DFT results

According to r2SCAN meta-GGA, an O vacancy with added NH near the interface of amorphous Al2O3 on bixbyite In2O3(001) (0.0 Å from interface 1, on the bixbyite In$_{2}$O$_{3}$ side) (remark: one site in one model; shallow levels aren't counted) has a most stable charge state from the valence-band maximum to the conduction-band minimum of bixbyite In$_{2}$O$_{3}$ of 0.00 e.